{"compound": "Al2TaNbO8", "space_group": "Pnc2", "system": "neutral Ta vacancy, 48-atom cell, from the pure elements", "method": "r2SCAN", "ΔE_f [eV]": 18.3}
{"compound": "ordered Mo₀.₅W₀.₅S₂", "system": "point defect S_W× in a sheet, 36-atom cell, from the pure elements", "method": "r2SCAN", "ΔE_f [eV]": 6.4}
{"compound": "CdHg₂SeTe₂", "space_group": "P3m1, #156", "system": "point defect Te_Se×, 24-atom cell, from the pure elements", "method": "PBE", "ΔE_f [eV]": 0.2}
{"compound": "ZnSnAs2", "space_group": "P3m1", "system": "neutral Zn interstitial, 36-atom cell, from the pure elements", "method": "LDA", "remark": "doubtful: it includes the strain energy of another functional's geometry", "ΔE_f [eV]": 0.7}
{"compound": "w-AlN", "system": "point defect Alᵢ×, 36-atom cell, Al-rich", "method": "r2SCAN", "remark": "doubtful: it includes the strain energy of another functional's geometry", "ΔE_f [eV]": 10.1}
{"compound": "ordered PtGe₀.₅Si₀.₅", "space_group": "Pm, #6", "system": "point defect Ge_Si× (site 4 of 4), 32-atom cell, from the pure elements", "method": "PET-OMat-S (machine-learned potential)", "ΔE_f [eV]": 0.4}
{"compound": "H2NiSO5", "space_group": "C2/c", "system": "neutral H vacancy, 36-atom cell, from the pure elements", "method": "PBE", "ΔE_f [eV]": 2.1}
{"compound": "TiPtSe4", "space_group": "P-3m1", "system": "neutral Pt vacancy, 24-atom cell, from the pure elements", "method": "rev-vdW-DF2", "remark": "doubtful: it includes the strain energy of another functional's geometry", "ΔE_f [eV]": 3.0}
{"compound": "brucite-type CdH₂O₂", "system": "point defect V_O×, 30-atom cell, from the pure elements", "method": "LDA", "remark": "doubtful: it includes the strain energy of another functional's geometry", "ΔE_f [eV]": 3.8}
{"compound": "HgZn₂Sn₃P₆", "space_group": "P4̄m2, #115", "system": "point defect Hg_Zn×, 24-atom cell, from the pure elements", "method": "PBE", "ΔE_f [eV]": 1.0}
{"compound": "In₃GaSe₂S₂", "space_group": "P3m1, #156", "system": "point defect V_Se× (site 2 of 2), 32-atom cell, from the pure elements", "method": "PBE+D3(BJ)", "ΔE_f [eV]": 2.0}
{"compound": "NbW₂GeSi₅", "space_group": "Cm, #8", "system": "point defect V_Si× (site 5 of 5), 27-atom cell, from the pure elements", "method": "rev-vdW-DF2", "ΔE_f [eV]": 2.8}
{"compound": "Hf₂SSe₂Te", "space_group": "P3m1, #156", "system": "point defect V_Hf× (next to 3 Se and 3 Te), 24-atom cell, from the pure elements", "method": "PBE+D3(BJ)", "ΔE_f [eV]": 4.8}
{"compound": "ordered Rb₀.₅Na₀.₅F", "space_group": "R3̄m, #166", "system": "point defect V_F×, 28-atom cell, from the pure elements", "method": "r2SCAN", "ΔE_f [eV]": 6.7}
{"compound": "LaPd5", "space_group": "P6/mmm", "system": "neutral Pd vacancy (6-fold site), 36-atom cell, Pd-rich", "method": "MACE-MPA-0 (machine-learned potential)", "ΔE_f [eV]": 1.1}
{"compound": "Sb2Te3", "space_group": "R-3m", "system": "neutral Sb vacancy, 35-atom cell, Te-rich", "method": "SevenNet-0+D3(BJ) (machine-learned potential)", "ΔE_f [eV]": 0.7}